Calculated properties

MgO<sub>6</sub>Ta<sub>2</sub> [P4<sub>2</sub>/mnm, No. 136], +1.6% uniaxial strain along [110]
functional: MACE-MPA-0+D3(BJ) (machine-learned potential)
remark: without LO-TO splitting
ω<sub>max</sub>(Γ): 871 cm⁻¹

CdAlSiN3 [P21], -3% biaxial strain in the (100) plane
functional: DFT (PBEsol)
remark: without LO-TO splitting
ω<sub>max</sub>(Γ): 927 cm⁻¹